Simulation summary

With r²SCAN, we obtain for BaCu2CoSe4 (Ama2) an electrons per atom (filled shells, Ba 5p) of 6.0, a band centre from the Fermi level (filled shells, Ba 5p) of -12.88 eV, an electrons per atom (filled shells, Cu 3d) of 9.6, a band centre from the Fermi level (filled shells, Cu 3d) of -2.57 eV, an electrons per atom (filled shells, Co 3d) of 7.5 and a band centre from the Fermi level (filled shells, Co 3d) of -2.50 eV.